DFT results

Formula & Symmetry & Case & Theory & Remark & A_iso(⁶⁹Ga) [MHz] & ⁶⁹Ga anisotropic hyperfine parameter b (A∥ = a + 2b) [MHz] \\
\hline
wurtzite GaN & P63mc, #186 & Ge_N, charge +1, spin 1, about C3v symmetry, nucleus: Ga with 4 N at 1.94 to 1.96 Å, 3.75 Å from the atom with the most spin, mean of 3 alike & HSE06 hybrid DFT & the isotropic part lacks core polarization & -8.65 & 0.25 \\